First-principles data

Within rev-vdW-DF2, a 2D slab of 2H-MoTe$_{2}$ (3 monolayers) is found to have a cleavage energy E$_{cl}$ of 0.36 J/m^2.